Within r²SCAN, LiCuIn2Te3Se (Cm) is found to have a ΔH_f of -0.6 eV/atom.

Within PET-OMat-S (machine-learned potential), SnSi2Ge3 (I-4m2) is found to have a ΔH_f of 0.1 eV/atom.

Within optB86b-vdW, LaPd2Al (R-3m) is found to have a ΔH_f of -0.9 eV/atom.

Y2Ti3MnAl4C2 (Fmmm) was studied in vdW-DF-cx (remark: not the ground state; doubtful: it includes the strain energy of another functional's geometry), where its ΔH_f equals -0.4 eV/atom.

ordered Cd0.2Zn0.8S0.6Te0.4 (Imm2) was studied in PET-OMat-S+D3(BJ) (machine-learned potential), where its ΔH_f equals -0.6 eV/atom.

WHf3Se8 (P-6m2) was studied in rVV10, where its ΔH_f equals -0.9 eV/atom.

ordered InAs0.75Sb0.25 (Amm2) was studied in r²SCAN, where its ΔH_f equals -0.3 eV/atom.

BaZnSi3 (I-4m2) was studied in GGA-PBEsol, where its ΔH_f equals -0.2 eV/atom.

MnCr2S4 (P-1) was studied in vdW-DF2 (remark: doubtful: it includes the strain energy of another functional's geometry), where its ΔH_f equals -0.7 eV/atom.

Within HSE, beta-CuCNS (R3m) is found to have a ΔH_f of 0.1 eV/atom.

LaAgAlSi2 (I4mm) was studied in GGA-PBEsol, where its ΔH_f equals -0.4 eV/atom.

Within r²SCAN, ordered Ta0.6Nb0.4N (P-6m2) is found to have a ΔH_f of -1.3 eV/atom.